Simulation summary

Calculations on ThRhAs (F-43m) with r2SCAN (remark: doubtful) yield a conduction-band effective mass of 0.12 m₀. With SOGGA11, we obtain for fergusonite lutetium tantalate (C2/c) (+1% (001) biaxial strain, out-of-plane dimension fixed) (remark: doubtful) a conduction-band effective mass of 1.60 m₀. With EV93, we obtain for AuAlSnSe4 (I-4) a conduction-band effective mass of 0.22 m₀. Calculations on C14H16N2Se6 (P-1) (at 4 GPa) with rSCAN yield a conduction-band effective mass of 1.43 m₀. With WC, we obtain for LaTaN2O (P4mm) a conduction-band effective mass of 0.17 m₀. Calculations on FrAg3S2 (P-3m1) with r2SCAN (remark: doubtful) yield a conduction-band effective mass of 0.49 m₀. Calculations on CdClI (P21/m) with LDA yield a conduction-band effective mass of 0.29 m₀. Calculations on zinc aluminum selenide (ZnAl2Se4) (R-3m) (+3% biaxial strain parallel to (0001)) with r2SCAN+D4 yield a conduction-band effective mass of 0.18 m₀. Calculations on C4H5ClN2O4 (P21/c) (at 6 GPa) with HSE06+D3 yield a conduction-band effective mass of 2.04 m₀. With WC, we obtain for CsKNa2Cd4P4 (I4mm) (remark: doubtful: the gap is so narrow that the bands may be inverted) a conduction-band effective mass of 0.07 m₀. Calculations on SnHgZn2S4 (I-42m) (-3% biaxial strain in the (001) plane) with WC yield a conduction-band effective mass of 0.36 m₀. With r2SCAN+rVV10, we obtain for fluorine (F) (Fmmm) (at 2 GPa) a conduction-band effective mass of 1.44 m₀. With rev-vdW-DF2, we obtain for C6H8Te4 (P1) (at 4 GPa) a conduction-band effective mass of 0.74 m₀. With MGGAC, we obtain for calcium plumbate (Ca2PbO4) (I4/mmm) (fixed Ca2ZrO4 cell) a conduction-band effective mass of 0.41 m₀. With r2SCAN+D3(BJ), we obtain for C2HgN2 (I-42d) (at 6 GPa) a conduction-band effective mass of 1.02 m₀. Calculations on InAl2As2Sb (Cm) (fixed InAl2P2Sb cell) with mBEEF (remark: doubtful) yield a conduction-band effective mass of 0.35 m₀. Calculations on lithium cyanamide (Li2CN2) (I4/mmm) (-1% biaxial strain parallel to (001)) with optB88-vdW yield a conduction-band effective mass of 0.80 m₀. With HSE06+D3, we obtain for C5H4N2O2 (P21/m) (uniaxially strained by -1% along [010]) a conduction-band effective mass of 2.74 m₀. With rVV10, we obtain for C6N6O3 (P21) a conduction-band effective mass of 2.49 m₀. With TASK, we obtain for zinc telluride (ZnTe) (P6422) (remark: doubtful) a conduction-band effective mass of 0.11 m₀. In the lab, ZnTe (phase not stated) shows an electron mass of 0.122 m_e (3.5 K, cyclotron resonance). With rev-vdW-DF2, we obtain for InAl3P3Sb (Pmm2) a conduction-band effective mass of 0.20 m₀. Calculations on CaZn7O8 (P3m1) with MS0 yield a conduction-band effective mass of 0.21 m₀. With r2SCAN, we obtain for Ag2MgSiSeTe3 (Cm) a conduction-band effective mass of 0.15 m₀. With r2SCAN+D4, we obtain for kyanite (Al2SiO5) (P-1) a conduction-band effective mass of 0.42 m₀.